Simulation summary

We ran SCAN+rVV10 on a neutral phosphorus self-interstitial in tetragonal Pd₅La₂P₂ (P4/mmm) (36-atom cell, from the pure elements) (remark: doubtful: it includes the strain energy of another functional's geometry) and found that its defect formation enthalpy ΔHf is -0.2 eV.
We ran hybrid DFT (HSE06) on neutral antisite carbon on the nitrogen sublattice (site 1 of 3) in trigonal V₂Ta₂CN₃ (P3m1) (32-atom cell, from the pure elements) (remark: doubtful: it includes the strain energy of another functional's geometry) and found that its defect formation enthalpy ΔHf is 1.5 eV.
When neutral antisite arsenic on the aluminum sublattice (site 1 of 2) in triclinic Al₂Ga₄PAs₅ (P1) (24-atom cell, from the pure elements) is calculated with r²SCAN+rVV10 (remark: doubtful: it includes the strain energy of another functional's geometry), the defect formation enthalpy ΔHf is 2.8 eV.
When a neutral antimony self-interstitial in monoclinic Ga₆PAs₂Sb₃ (Cm) (36-atom cell, from the pure elements) is calculated with hybrid DFT (HSE06) (remark: doubtful: it includes the strain energy of another functional's geometry), the defect formation enthalpy ΔHf is 3.9 eV.